Calculated properties

Crystal	Symmetry	Functional	Remark	Result	experiment
FeSi	P4/mmm	DFT (r2SCAN)	the magnetic order is undecided	site magnetic moment (max.) 2.98 Bohr magnetons; magnetization 0.00 T; absolute value of the spin polarization at E_F 0.00 %; E(lowest non-FM order) − E(FM) -0.4 meV per magnetic atom	FeSi (phase not stated): saturation moment per atom 0.1 μB (5 K, disordered alloy, per Fe atom, magnetisation measurements)
CuFe(CO3)2	P-1	r²SCAN+U+rVV10	-	site magnetic moment (max.) 3.47 Bohr magnetons; magnetization 0.00 T; E(lowest non-FM order) − E(FM) -9 meV per magnetic atom	-
Mn7Cu2Ga3	Immm	DFT (r2SCAN)	-	density 7.03 g cm⁻³; decomposition energy (negative if stable) 46 meV per atom; cohesive energy per atom 3.38 eV/atom; electronic density of states at the Fermi level N(E_F) 0.48 per eV per atom	-
Sr2Y2CP2	I4/mmm	DFT (r2SCAN)	-	heat of formation -1.08 eV/atom	-